- SiHI adsorbed on Si-terminated CoSi2(111): rev-vdW-DF2 sum of net atomic Bader charges over the adsorbate 0.09 e, ΔΦ_ads at an area of 1.12 nm² per adsorbate -0.11 eV, wavenumber of the stiffest harmonic adsorbate mode 2118 cm^-1
- CH3NC(CH3)(O)NCH3 on the (111) surface of copper: rev-vdW-DF2 sum of net atomic Bader charges over the adsorbate -1.15 e, ΔΦ_ads at an area of 0.9 nm² per adsorbate -0.76 eV, wavenumber of the stiffest harmonic adsorbate mode 3043 cm^-1
- CH2C(C)O on the (211) surface of rhodium: rev-vdW-DF2 sum of net atomic Bader charges over the adsorbate -0.68 e, ΔΦ_ads at an area of 1.07 nm² per adsorbate -0.01 eV, wavenumber of the stiffest harmonic adsorbate mode 3094 cm^-1
- CO on the 2×1 reconstructed Si(100) surface terminated by one F per dimer atom, molecular adsorption, coverage 0.85 nm⁻²: r2SCAN+rVV10 (remark: at best metastable, as a reacted form is lower in r2SCAN+rVV10) adsorbate charge state from Bader charge analysis (net charge, electron gain negative) 0.02 e, vacuum level shift ΔE_vac due to adsorption -0.07 eV
- Ru(CH3C(O)CHC(CH2)O)(acac)(CO)2 adsorbed on Ru(10-11), acac: acetylacetonate: rev-vdW-DF2 sum of net atomic Bader charges over the adsorbate -1.69 e, ΔΦ_ads at an area of 1.59 nm² per adsorbate -0.99 eV, wavenumber of the stiffest harmonic adsorbate mode 3113 cm^-1
- hexafluoroacetylacetone (enol) adsorbed on W(110), with half a layer of O in threefold hollows (2×1), coverage 0.88 per nm², intact: r2SCAN+rVV10 adsorbate charge state from Bader charge analysis (net charge, electron gain negative) -1.16 e, ΔWF on adsorption -0.25 eV
- CH3CH(CH3)N* on Al-terminated θ-CuAl2(001): rev-vdW-DF2 sum of net atomic Bader charges over the adsorbate -1.66 e, ΔΦ_ads at an area of 1.46 nm² per adsorbate -0.32 eV, wavenumber of the stiffest harmonic adsorbate mode 3008 cm^-1
- AsH3 adsorbate on a hydroxylated α-Al2O3(0001) surface with a bridging OH coverage of 15.3 per nm², molecular adsorption, coverage 0.73 nm⁻²: r2SCAN+rVV10 adsorbate charge state from Bader charge analysis (net charge, electron gain negative) 0.01 e, vacuum level shift ΔE_vac due to adsorption 0.09 eV
- BBB adsorbed on Co/Si-terminated CoSi(100): rev-vdW-DF2 (remark: the surface itself rearranges; an adsorbed atom has sunk below the surface) sum of net atomic Bader charges over the adsorbate -1.48 e, ΔΦ_ads at an area of 1.17 nm² per adsorbate 0.26 eV, wavenumber of the stiffest harmonic adsorbate mode 935 cm^-1
- AlMe2(OiPr) adsorbed on fluorinated monoclinic HfO2(-111), with 18.3 F per nm², molecular adsorption, coverage 0.76 nm⁻²: r2SCAN+rVV10 (remark: the surface is metastable, as it has a lower form; a bond of the surface opens) adsorbate charge state from Bader charge analysis (net charge, electron gain negative) 0.28 e, vacuum level shift ΔE_vac due to adsorption -1.50 eV
- pyridine adsorbed on GaN(0001), with NH2 on three in four of the top Ga atoms and NH3 on the rest, molecular adsorption, coverage 0.95 nm⁻²: r2SCAN+rVV10 (remark: the slab has an unscreened polarization field) adsorbate charge state from Bader charge analysis (net charge, electron gain negative) 0.00 e, vacuum level shift ΔE_vac due to adsorption -0.12 eV
- atomic chlorine on the silicon-terminated (112) face of tetragonal MoSi2 precovered with nitrogen at 7.3 atoms/nm², surface cell area 1.24 nm²: rev-vdW-DF2 (remark: the surface itself rearranges; the layer has a lower arrangement that the search missed; may include a further rebuilding of the surface) sum of net atomic Bader charges over the adsorbate -0.73 e, adsorption-induced work function shift Δφ 0.29 eV, wavenumber of the stiffest harmonic adsorbate mode 340 cm^-1
- Nb(CH3O)3 adsorbed on Si-terminated NbSi2(10-12): rev-vdW-DF2 sum of net atomic Bader charges over the adsorbate -0.29 e, ΔΦ_ads at an area of 1.53 nm² per adsorbate -0.95 eV, wavenumber of the stiffest harmonic adsorbate mode 3027 cm^-1
- benzotriazole adsorbed on bare NiSi(010), in the setting Pnma, whose b is the shortest axis, molecular adsorption, coverage 0.89 nm⁻²: r2SCAN+rVV10 (remark: the thin slab distorts; the surface is metastable, as it has a lower form) adsorbate charge state from Bader charge analysis (net charge, electron gain negative) -1.29 e, ΔWF on adsorption -0.73 eV
- CH3CCHCCH2 on Al/Co-terminated CoAl(110): rev-vdW-DF2 sum of net atomic Bader charges over the adsorbate -1.32 e, ΔΦ_ads at an area of 0.91 nm² per adsorbate -0.61 eV, wavenumber of the stiffest harmonic adsorbate mode 3009 cm^-1
- CH3CH2C on the Al-terminated (110) surface of Al3Ta: rev-vdW-DF2 sum of net atomic Bader charges over the adsorbate -1.77 e, ΔΦ_ads at an area of 1.4 nm² per adsorbate 0.03 eV, wavenumber of the stiffest harmonic adsorbate mode 2996 cm^-1
- MoO2Cl2 on the (321) surface of molybdenum precovered with 10.8 oxygen atoms per nm², surface cell area 1.11 nm²: rev-vdW-DF2 (remark: the layer rearranges into a higher form than its reference, and a lower one may exist; an adsorbed state may be short-lived) sum of net atomic Bader charges over the adsorbate -1.82 e, adsorption-induced work function shift Δφ 0.38 eV, wavenumber of the stiffest harmonic adsorbate mode 539 cm^-1
- clean monoclinic ZrO2(-111) substrate after HF adsorption, molecular adsorption, coverage 0.75 nm⁻²: r2SCAN+rVV10 (remark: at best metastable, as a reacted form is lower in r2SCAN+rVV10) adsorbate charge state from Bader charge analysis (net charge, electron gain negative) -0.05 e, vacuum level shift ΔE_vac due to adsorption 0.25 eV
- TiI adsorbed on the Si-terminated TiSi(210) surface (b < c < a): rev-vdW-DF2 sum of net atomic Bader charges over the adsorbate 0.35 e, ΔΦ_ads at an area of 0.97 nm² per adsorbate -0.17 eV, wavenumber of the stiffest harmonic adsorbate mode 267 cm^-1
- CH2CHC adsorbed at the Ru/Si-terminated (110) face of CsCl-type RuSi: rev-vdW-DF2 sum of net atomic Bader charges over the adsorbate -1.06 e, ΔΦ_ads at an area of 0.97 nm² per adsorbate -0.44 eV, wavenumber of the stiffest harmonic adsorbate mode 3111 cm^-1
- atomic N adsorbed on Co(0001): rev-vdW-DF2 sum of net atomic Bader charges over the adsorbate -0.86 e, ΔΦ_ads at an area of 0.85 nm² per adsorbate 0.08 eV, wavenumber of the stiffest harmonic adsorbate mode 540 cm^-1
- Sc(C2H4)Br2 adsorbed on Al/Sc-terminated Al3Sc(111): rev-vdW-DF2 sum of net atomic Bader charges over the adsorbate -1.12 e, ΔΦ_ads at an area of 1.16 nm² per adsorbate -0.04 eV, wavenumber of the stiffest harmonic adsorbate mode 2948 cm^-1
- H2S on hydroxyl-covered rutile SnO2 (110) with μ1-OH and bridging OH densities of 4.7 and 4.7 nm⁻², respectively, molecular adsorption, coverage 0.78 nm⁻²: r2SCAN+rVV10 adsorbate charge state from Bader charge analysis (net charge, electron gain negative) 0.02 e, vacuum level shift ΔE_vac due to adsorption 0.22 eV
- AlHCp adsorbed on Al/Ir-terminated IrAl(110): rev-vdW-DF2 sum of net atomic Bader charges over the adsorbate 0.30 e, ΔΦ_ads at an area of 1.02 nm² per adsorbate -0.68 eV, wavenumber of the stiffest harmonic adsorbate mode 3071 cm^-1
- Mo2N(001) slab (β phase, Mo/N termination) with Mo(HCl)NCl4 adsorbed: rev-vdW-DF2 sum of net atomic Bader charges over the adsorbate -2.32 e, ΔΦ_ads at an area of 1.08 nm² per adsorbate -0.19 eV, wavenumber of the stiffest harmonic adsorbate mode 2764 cm^-1
- Zr(NMe2)4 adsorbed on amorphous SiO2 with 4.1 Si-CH3 per nm², coverage 0.69 per nm², intact: r2SCAN+rVV10 (remark: one small patch, and a learned potential made the glass) adsorbate charge state from Bader charge analysis (net charge, electron gain negative) 0.03 e, vacuum level shift ΔE_vac due to adsorption 0.12 eV
- MoO2Cl2 adsorbed on freestanding graphene, molecular adsorption, coverage 0.77 nm⁻²: r2SCAN+rVV10 adsorbate charge state from Bader charge analysis (net charge, electron gain negative) -0.04 e, ΔWF on adsorption 0.59 eV
- SiBr2CH3 adsorbed on the Si-terminated (112) surface of tetragonal WSi2: rev-vdW-DF2 (remark: some starts fell apart, so it may be short-lived) sum of net atomic Bader charges over the adsorbate -0.14 e, ΔΦ_ads at an area of 1.24 nm² per adsorbate 0.07 eV, wavenumber of the stiffest harmonic adsorbate mode 3035 cm^-1
- C2H2 adsorbed on the Ir(111)(2×2)-O surface with O in fcc hollows at 1/4 ML, molecular adsorption, coverage 0.98 nm⁻²: r2SCAN+rVV10 (remark: a bond of the surface opens; some Bader basins are ill defined) adsorbate charge state from Bader charge analysis (net charge, electron gain negative) 0.70 e
- Cp adsorbed on N-terminated ε-TaN(10-11): rev-vdW-DF2 sum of net atomic Bader charges over the adsorbate -0.99 e, ΔΦ_ads at an area of 1.12 nm² per adsorbate -0.46 eV, wavenumber of the stiffest harmonic adsorbate mode 3121 cm^-1
- CoCp(CO)2 adsorbed on Ge(100)-(2×1), with one H on each dimer atom, molecular adsorption, coverage 0.78 nm⁻²: r2SCAN+rVV10 adsorbate charge state from Bader charge analysis (net charge, electron gain negative) -0.03 e, vacuum level shift ΔE_vac due to adsorption -0.15 eV
- MoF6 precursor or reactant on an unpassivated β-Ga2O3(010) surface, molecular adsorption, coverage 0.73 nm⁻²: r2SCAN+rVV10 (remark: partly dissociated, with a bond stretched by over 18%; the surface is metastable, as it has a lower form; at best metastable, as a reacted form is lower in r2SCAN+rVV10; a bond of the surface opens) adsorbate charge state from Bader charge analysis (net charge, electron gain negative) -0.64 e, vacuum level shift ΔE_vac due to adsorption 0.70 eV